First-principles data

CaMgCd2S4 (Pc), (100) surface | r2SCAN meta-GGA | surface energy: 0.5 J/m2
PdIn (Pm-3m), (211) surface | DFT-LDA | surface energy: 1.2 J/m2
Zr2Fe3Pd (R-3m), (10-11) surface | r2SCAN meta-GGA | surface energy: 2.2 J/m2
orthorhombic NNiZr3 (Cmcm), (130) slab, NSP calculation | r2SCAN meta-GGA | surface energy: 1.9 J/m2
tetragonal Ge2Os5Ti3 (I4/m), (130) slab | r2SCAN meta-GGA (remark: may be polar) | surface energy: 2.8 J/m2
cubic AlCuSc2 (Fm-3m), (110) slab | r2SCAN meta-GGA | surface energy: 1.4 J/m2
tetragonal Ba4InO12Ta2Tl (I4_1/a), (001) slab | r2SCAN meta-GGA | surface energy: 1.1 J/m2
monoclinic Mg2As2O7 (magnesium pyroarsenate) (C2), (110) slab | r2SCAN meta-GGA | surface energy: 0.6 J/m2